When the Se_{Br} defect in a sheet of Ca2CuO2Br2 (1 in every 8 substituted) is calculated with r2SCAN+SOC (remark: doubtful), the work function is 5.74 eV.

When LaCuAl3 in I4mm is calculated with PET-OMat-S (machine-learned potential), the formation energy is -0.49 eV/atom.

When Cu6Br2FI3 in P31m is calculated with GFN1-xTB (tight binding), the shear modulus (Hill average) is 12.00 GPa, the Young's modulus (Hill average) is 33.25 GPa and the highest zone-centre vibration of the computed cell is 236.2 cm⁻¹.

We ran r2SCAN on the ordered InP0.5Sb0.5(11-20) surface in P3m1 (8.9 Å slab) and found that its mean distance to the nearest neighbour is 2.601 Å, its distance between the film's outermost nuclei is 7.654 Å and its shortest distance between two atoms is 2.503 Å.